crystal; system; theory; remark; mean strain-clamped static permittivity, electronic plus ionic; smallest principal value of ε_r^S (static); median principal value of the static relative permittivity tensor, constant strain; maximum principal value of the clamped static dielectric tensor (constant strain)
ZrO2 in the tetragonal P42/nmc structure with Zn replacing 3.12% of the cations, charge-balanced by vacancies on 1.56% of the O sites; stress-free, Zr31ZnO63 SQS supercell, one configuration; r2SCAN+rVV10; this method missed its lab check; 46.2; 19.1; 58.3; 61.4